Calculated properties

[PBEsol] Al4NiPt2Co [Pmmm, No. 47]: volume = 12.9 Å³ per atom
[GFN1-xTB (tight binding)] ordered GaP0.5Sb0.25As0.25 [Cm, No. 8], 1:1 superlattice: volume = 24.3 Å³ per atom
[r²SCAN] La2Co2Si3Ge3 [Pmm2], 1 + 1 superlattice: volume = 17.6 Å³ per atom
[r²SCAN] ZnRu2Y3 [P4/mmm, No. 123]: volume = 20.7 Å³ per atom
[HSE06] Nb4C3 [R-3m, No. 166]: volume = 12.3 Å³ per atom
[SevenNet-l3i5 (machine-learned potential)] Sn2NiCdN4 [I-4, No. 82], 1:1 superlattice: volume = 14.8 Å³ per atom
[r²SCAN] In6AuAgLa2 [P4mm, No. 99], 1:1 superlattice: volume = 25.6 Å³ per atom
[OFR2] HgAgHf4N2 [P-3m1, No. 164], 2:2 superlattice: volume = 16.0 Å³ per atom